First-principles data

r2SCAN predicts that YInTe2 (space group R-3m) has a ΔH<sub>f</sub> of -1.16 eV per atom. r2SCAN predicts that rhombohedral NiIr<sub>3</sub>Pt<sub>3</sub>Au<sub>3</sub> (space group R-3m, rhombohedral) has a ΔH<sub>f</sub> of 0.15 eV per atom. r2SCAN predicts that FePt2Be (space group P4/mmm) has a ΔH<sub>f</sub> of -0.57 eV per atom. B3LYP predicts that Li3GeBO5 (space group P21/c) has a ΔH<sub>f</sub> of -2.28 eV per atom. r2SCAN predicts that chalcopyrite CuInSe<sub>2</sub> (space group I-42d, tetragonal) has a ΔH<sub>f</sub> of -0.56 eV per atom. As measured, CuInSe2 (I-42d) has a formation enthalpy of -200 kJ/mol. r2SCAN gives orthorhombic SrPtO<sub>3</sub> (space group Pnma, orthorhombic) a ΔH<sub>f</sub> of -1.73 eV per atom. r2SCAN gives HfTa8Al (space group C2/m) a ΔH<sub>f</sub> of -0.01 eV per atom. r2SCAN gives tetragonal ZrOs<sub>2</sub>Si<sub>2</sub> (space group I4/mmm, tetragonal) a ΔH<sub>f</sub> of -0.66 eV per atom. r2SCAN+rVV10 predicts that Ba4Pt2HfTiO12 (space group R3m) has a ΔH<sub>f</sub> of -2.72 eV per atom. r2SCAN gives NaNbN2 (space group R-3m) a ΔH<sub>f</sub> of -0.99 eV per atom. r2SCAN+rVV10 gives rhombohedral KBa<sub>7</sub>Bi<sub>3</sub>Te<sub>3</sub> (space group R3, rhombohedral) a ΔH<sub>f</sub> of -1.53 eV per atom. r2SCAN gives tetragonal Tc<sub>3</sub>P (space group I-4, tetragonal) a ΔH<sub>f</sub> of -0.37 eV per atom.